Computed values

Formula & Case & Method & Remark & gas pressure at 25 °C as log₁₀(p/bar) & gas pressure at 100 °C as log₁₀(p/bar) & gas pressure at 400 °C as log₁₀(p/bar) \\
\hline
one additional S atom incorporated in an amorphous W$_{2}$N matrix & cell-averaged, most favourable site 50 % filled, coexisting with ideal triplet S$_{2}$ gas & r2SCAN & not checked against measurements; a site's energy may be too low, if the glass itself settled; a cell of the glass isn't fully settled; a most stable site has a host atom moved to another place, and a lower one may have been missed; the glass itself settled at a site, which makes this unsure; a learned potential made the glass & -46.3 & -34.9 & -14.8 \\
one additional O atom incorporated in an amorphous Ru$_{70}$Ta$_{30}$ matrix & cell-averaged, most favourable site 50 % filled, coexisting with ideal triplet O$_{2}$ gas & PBEsol on rescaled r²SCAN geometries & not checked against measurements; the glass itself settled at a site, which makes this unsure; a most stable site has a host atom moved to another place, and a lower one may have been missed; a learned potential made the glass & -84.2 & -65.4 & -32.3 \\
one additional Br atom incorporated in an amorphous Ru$_{50}$Ta$_{50}$ matrix & average over simulation cells, lowest-energy site half occupied, in equilibrium with Br$_{2}$ treated as an ideal gas & PBEsol on rescaled r²SCAN geometries & not checked against measurements; a site's energy may be too low, if the glass itself settled; a most stable site has a host atom moved to another place, and a lower one may have been missed; a learned potential made the glass & 55.0 & 45.9 & 29.5 \\
one additional Br atom incorporated in an amorphous WN matrix & average over simulation cells, lowest-energy site half occupied, in equilibrium with Br$_{2}$ treated as an ideal gas & r2SCAN & not checked against measurements; a site's energy may be too low, if the glass itself settled; a most stable site has a host atom moved to another place, and a lower one may have been missed; the glass itself settled at a site, which makes this unsure; a learned potential made the glass & 25.9 & 22.6 & 16.7 \\
one additional O atom incorporated in an amorphous Ti$_{35}$Al$_{15}$N$_{50}$ matrix & cell-averaged, most favourable site 50 % filled, coexisting with ideal triplet O$_{2}$ gas & RPBE on rescaled r²SCAN geometries & not checked against measurements; a most stable site has a host atom moved to another place, and a lower one may have been missed; a learned potential made the glass & -140.7 & -110.5 & -57.0 \\
one additional He atom incorporated in an amorphous Ru$_{50}$Ta$_{50}$ matrix & mean over cells, most stable site half filled in equilibrium with ideal He gas & PBEsol on rescaled r²SCAN geometries & not checked against measurements; a site's energy may be too low, if the glass itself settled; a learned potential made the glass & 51.6 & 42.5 & 26.3 \\